Calculated properties

| Formula | Case | Functional | Remark | Isotropic HFCC of ²⁹Si [MHz] | Anisotropic HF interaction constant b for ²⁹Si (defined by A∥ = a + 2b) [MHz] |
|---|---|---|---|---|---|
| diamond cubic Si | substitutional silver impurity, charge -2, spin 1/2, about C1 symmetry, nucleus: Si with 4 Si at 2.36 to 2.37 Å, 3.85 Å from the atom with the most spin | r2SCAN on HSE06 geometries | the isotropic part lacks core polarization | -35.7 | -4.02 |